r2SCAN+rVV10 run on Tl2LaCeSe4 (P2/m) finished: hole mass along the b-axis = 34 m_0
r2SCAN+rVV10 run on Ag2 Ce1 Cs2 S4 (No. 12) finished: hole mass along the b-axis = 0.58 m_0, hole mass along the a-axis = 6.6 m_0
r2SCAN+rVV10 run on As2 Ba1 Ge2 (No. 105) finished: hole eff. mass (ab plane) = 0.30 m_0, hole eff. mass (c direction) = 0.31 m_0
r2SCAN+U run on FeSc2TiO6 (P1) finished: hole effective mass along [011] = 6.5 m_0
r2SCAN+rVV10 run on Sb2Se3 (diantimony triselenide) (No. 11) finished: valence-band hole effective mass at an angle of 7° to the reciprocal axis c* = 0.10 m_0, hole mass along the b-axis = 0.12 m_0, hole effective mass at 7° from the a axis = 2.4 m_0
r2SCAN+U+rVV10 run on Ca1 Cl6 Tl1 V1 (No. 149) finished: hole eff. mass (ab plane) = 2.8 m_0, hole eff. mass (c direction) = 1.1 m_0
r2SCAN+rVV10 run on C18H6Ag2N14 (No. 14) finished: hole eff. mass (4° from [101]) = 10 m_0, hole mass along the b-axis = 14 m_0
r2SCAN+rVV10 run on Br2 Cl3 I1 Rb6 (No. 12) finished: hole mass along the b-axis = 0.87 m_0, hole eff. mass (c direction) = 50 m_0
r2SCAN+rVV10 run on Cs1 Eu2 K1 Sb2 (No. 99) finished: hole eff. mass (ab plane) = 35 m_0
DFT (r2SCAN) run on Cs2C2 (caesium acetylide) (No. 189) finished: hole eff. mass (ab plane) = 5.8 m_0, hole eff. mass (c direction) = 1.1 m_0
r2SCAN+rVV10 run on C3H6BrLiN2 (P21/c) finished: hole mass along the b-axis = 1.9 m_0, mh* (4° from a*) = 4.7 m_0, mh at 4° to [001] = 7.2 m_0
DFT (r2SCAN) run on O5 Pu2 Rb2 (No. 123) finished: hole eff. mass (ab plane) = 2.2 m_0
DFT (r2SCAN) run on Cs2 Cu4 Gd4 S9 (No. 12) finished: hole effective mass at 4° from the a axis = 1.3 m_0, hole mass along the b-axis = 1.4 m_0, valence-band hole effective mass at an angle of 4° to the reciprocal axis c* = 2.9 m_0
r2SCAN+rVV10 run on C11H15N3OS (No. 2) finished: hole effective mass at 7° from the a axis = 2.5 m_0, hole effective mass at 8° from the normal to the ac plane = 14 m_0, valence-band hole effective mass at an angle of 2° to the reciprocal axis c* = 24 m_0
r2SCAN+rVV10 run on C2H13NO12Se2U (No. 2) finished: hole effective mass at 7° from the a axis = 36 m_0
DFT (r2SCAN) run on CsCmMo2O8 (Pccm) finished: hole mass along the a-axis = 4.4 m_0, hole eff. mass (c direction) = 43 m_0